Calculated properties

| formula | space group | system | method | ionization potential [eV] |
|---|---|---|---|---|
| tetragonal ordered Zn0.5Cd0.5Te | I-42d, No. 122 | (1 1 0) surface plane, 8.9 Å film | PBE | 5.2 |
| tetragonal sodium copper selenide (NaCuSe) | P4/nmm, No. 129 | (1 0 0) surface plane, 10.1 Å film | HSE06 | 4.2 |